Simulation summary

Compound & System & Theory & d$_{min}$(W-Ni) [Å] & d$_{min}$(W-Al) [Å] & Shortest W-W contact [Å] & Bader charge of the W solute [e] & Expansion normal to the boundary relative to the clean boundary [Å] \\
\hline
W substituting for Al at the Σ5 (210)[001] symmetric tilt grain boundary in CsCl-type NiAl & 5.45 solute atoms per nm² & DFT (r2SCAN) & 2.54 & 2.77 & 2.86 & -0.08 & -0.03 \\